DFT results

## MgZn2Te3 (#20)
HLE16 results
theoretical band gap: 2.37 eV

## InSeO3F (P-1), (010) surface, 12.4 Å film
DFT-HSE06 results
theoretical band gap: 4.06 eV

## pyrite palladium pernitride
HISS results
theoretical band gap: 0.26 eV

## Hf4Ti4NiPd3 (#6)
DFT-HSE06 results
theoretical band gap: 0.00 eV

## KTlCdSnTe4 (#23), (010) slab, 4.2 Å film
DFT-HSE06 results
theoretical band gap: 1.63 eV

## Y3Ru2Zn (#123), (110) slab, 9.6 Å film
DFT (LDA) results
theoretical band gap: 0.00 eV

## ordered NaCl0.8Br0.2 (#12), (010) slab, 6.0 Å film
PBEsol+D3(BJ) results
theoretical band gap: 3.83 eV

## Mg2Sc2Zr, thin film exposing the (001) face, about 11 Å thick (on the ordered crystal's own axes), with Li for the outermost Mg
MVS results
theoretical band gap: 0.00 eV